AlCu$_{2}$Ni (space group R3m, #160) by EAM (force field) (remark: doubtful: it relaxed to a cell whose proportions differ from the given one's by over 8%; without LO-TO splitting) -> maximum zone-center phonon frequency (no LO-TO splitting) 285 cm⁻¹
CuAgF$_{6}$ (space group R$\bar{3}$, #148) by DFT (PBEsol) (remark: without LO-TO splitting) -> maximum zone-center phonon frequency (no LO-TO splitting) 532 cm⁻¹